DFT results

B2 RhAl (space group Pm-3m, #221), Li on the Al site, substituted fraction x = 1/16 | HSE06 hybrid DFT | energy of substitution: 0.52 eV
Sr2Ag2NiO2Se2(100) surface (space group I4/mmm, #139), film 5.9 angstroms in thickness | GGA-PBEsol | DOS within ~0.2 eV of EF: 0.496 states/eV per atom | spin polarization near EF: -53.86 % | highest spin moment of any atom: 0.884 Bohr magnetons
Ca2MgTl4Al2 (space group C2/m, #12) | GGA-PBEsol | DOS within ~0.4 eV of EF: 0.427 states/eV per atom
US2O9 (space group P-1, #2), N on the O site (site 2 of 9), dopant: N, 5.56% | HSE06 hybrid DFT | theoretical occupied-unoccupied gap: 2.841 eV | total spin magnetic moment of the cell: 1 Bohr magnetons | highest spin moment of any atom: 0.576 Bohr magnetons
Ca2PdCu4Ge3 (space group P-4m2, #115), neutral vacancy on the Ca sublattice, 30-atom simulation cell | mBEEF | DOS within ~0.4 eV of EF: 0.407 states/eV per atom
PdTl2(101) surface (space group I4/mcm, #140), film 6.5 angstroms in thickness | SG4 (remark: doubtful: it includes the strain energy of another functional's geometry) | specific surface energy: 0.67 J/m2
Zr2N2S (space group P-3m1, #164), O on the N site, substituted fraction x = 1/12 | r2SCAN meta-GGA | lattice constant a: 3.624 angstrom | unit-cell edge length c: 6.425 angstrom | average of the 4 shortest interatomic distances from the doping site: 2.188 angstrom | relative change in volume per atom: 0.066 %
TaWMo2N4 (space group C2) | r²SCAN+SOC | DOS within ~0.4 eV of EF: 0.502 states/eV per atom
Pd2Au2Al (space group I4/mmm, #139), Zn on the Al site, substituted fraction x = 1/5 | SevenNet-0 (machine-learned potential) | energy of substitution: 1.05 eV
La5NO2S4 (space group C2/m, #12) | r2SCAN meta-GGA | mh* (harmonic average over directions): 1.968 mₑ
Sc6Ir5Pt (space group Cmmm), neutral Sc-on-Ir antisite (site 3 of 3), 36-atom cell, from the pure elements | r2SCAN meta-GGA | formation energy E_f: 2.44 eV
Pd7SnGe2 (space group Fmmm, #69) | r²SCAN+SOC | DOS within ~0.4 eV of EF: 0.323 states/eV per atom
Hf2ZrS2Se4 (space group C2/m, #12), ultrathin sheet, 1L | HSE06+D3 | IP: 6.31 eV
WPd2Ag(110) surface (space group P4/mmm, #123), film 7.9 angstroms in thickness | r2SCAN meta-GGA | average nearest-neighbor distance: 2.674 angstrom | slab thickness between the outermost nuclei: 6.247 angstrom | separation of the closest pair of atoms: 2.583 angstrom
AgInBi (space group F-43m), (110) surface, 12.0 Å film | HSE06 hybrid DFT | work function: 4.24 eV
Ti2AgAl3 (space group R-3m, #166), neutral vacancy on the Ag sublattice, supercell size: 24 atoms, reference: pure elements | SevenNet-0 (machine-learned potential) | formation energy E_f: 0.70 eV
SrMgGaGe2 (space group I-4m2), neutral Mg vacancy, 25-atom cell | GGA-PBEsol | DOS within ~0.4 eV of EF: 0.332 states/eV per atom
Ni7Cu2(11-20) surface (space group P-31m, #162), film 8.5 angstroms in thickness | HSEsol (remark: doubtful: the cells may be in different spin or electronic states, so their differences needn't come from the stated change) | work function: 4.37 eV
La2Pd6Al(0001) surface (space group R-3m, #166), film 11.6 angstroms in thickness | GGA-PBEsol | DOS within ~0.2 eV of EF: 0.345 states/eV per atom
Mg2PtPd3(010) surface (space group Cmmm, #65), film 6.1 angstroms in thickness | GGA-PBEsol | specific surface energy: 1.52 J/m2
Hf2TiInC (space group P4/mmm), neutral Ti-on-In antisite, 30-atom cell, from the pure elements | HSE06 hybrid DFT (remark: doubtful: it includes the strain energy of another functional's geometry) | formation energy E_f: 0.58 eV
AgI (space group P6_3mc, #186), neutral vacancy on the I sublattice (site 1 of 2), 32-atom simulation cell | r²SCAN+D3(BJ)-ATM (remark: doubtful: the moment doesn't fit the electron count, so bands are partly filled on this k-mesh) | total spin magnetic moment of the cell: 0.778 Bohr magnetons | highest spin moment of any atom: 0.084 Bohr magnetons
gamma-MoC (space group P-6m2, #187), Sb on the Mo site, substituted fraction x = 1/18 | r2SCAN meta-GGA | energy of substitution: 5.93 eV
cubic SrTiO3 (space group Pm-3m, #221), Gd on the Ti site, dopant: Gd, 12.5% | GGA-PBEsol | theoretical occupied-unoccupied gap: 0.000 eV
FeTi2O5 (space group Cmcm), (001) surface, 20.0 Å film | HISS | IP: 5.79 eV
SrUSe2O8 (space group P-1, #2), neutral vacancy on the O sublattice (site 2 of 8), 24-atom simulation cell | HSE06 hybrid DFT | theoretical widest gap in the density of states around EF: 2.257 eV | theoretical occupied-unoccupied gap: 0.728 eV | total spin magnetic moment of the cell: 2 Bohr magnetons | highest spin moment of any atom: 1.940 Bohr magnetons
Ca3Pd4Al4 (space group I-42m, #121), Ni on the Pd site, substituted fraction x = 1/12 | GGA-PBEsol | energy of substitution: 0.99 eV
Rh2CoAl (space group Fm-3m), (110) surface, 8.3 Å film | GGA-PBEsol | net magnetic moment μ: 0.75 μB/atom
ScAgZnAl (space group F-43m) | r²SCAN+SOC | atomic volume: 16.9 Å³/atom
Sc4IrPt2Zn (space group R-3m, #166), La on the Sc site (8-fold site), substituted fraction x = 1/16 | r2SCAN meta-GGA | energy of substitution: 1.30 eV
SnGe3 (space group P-1), P substituting for Sn (next to 2 Ge and 2 Sn), 1 in 8 | SevenNet-0 (machine-learned potential) | energy of substitution: 0.00 eV
Zr2Ir3PtSi4 (space group P-4m2, #115), neutral vacancy on the Ir sublattice (5-fold site), supercell size: 40 atoms, reference: pure elements | PET-OMat-S (machine-learned potential) | formation energy E_f: 2.52 eV